Nb₇Ta₄ (No. 2), -0.5% biaxial strain in the (001) plane; DFT (PBEsol); V/N 17.5 Å3/atom